{"formula": "MgBeCd2Te4", "sg": "Cm", "xc": "DD-r²SCANH", "theoretical max. energy gap near EF [eV]": 2.690, "theoretical highest occupied to lowest unoccupied eigenvalue gap [eV]": 2.690}
{"formula": "NbVMo₂(110) surface", "sg": "Fm3̄m", "case": "8.8 Å thick film", "xc": "r²SCAN+SOC", "work function [eV]": 4.53}
{"formula": "FePt₂", "case": "(101̄0) slab, approximately 15 Å thick, with Os on the outermost Fe sites", "xc": "HSE", "mean density of states in a window of roughly ±0.2 eV centred on EF [states/eV per atom]": 0.438, "spin polarisation in the vicinity of the Fermi level [%]": -20.65, "max. atomic spin moment ms [μB]": 3.658}
{"formula": "Ba₃Cu₃Si₂", "sg": "R3̄m", "xc": "TASK", "mean density of states in a window of roughly ±0.4 eV centred on EF [states/eV per atom]": 0.351}
{"formula": "Np₂Rh₂In", "sg": "P4/mbm", "xc": "GGA-PBEsol", "E_form [eV atom⁻¹]": -0.10}
{"formula": "Hf₂TiMoSi₂", "sg": "P2₁/m", "xc": "r²SCAN", "shortest interatomic contact [Å]": 2.523}
{"formula": "La3W2N6", "sg": "I4/mmm", "case": "(101) surface, 11.7 Å film", "xc": "HSE", "theoretical energy band gap [eV]": 0.00}
{"formula": "Co₂Ni₂GeSi₃(110) surface", "sg": "Fmm2", "case": "6.6 Å thick film", "xc": "HSE", "remark": "doubtful", "work function [eV]": 4.75}